Simulation summary

DFT (r2SCAN) run on Ti4AgAl5 intermetallic (P4/mmm, No. 123) finished: mean atomic volume = 16 Å3/atom
hybrid DFT (HSE06) run on ordered Rb0.5Li0.5Cl (P4/nmm, No. 129) finished: mean atomic volume = 27 Å3/atom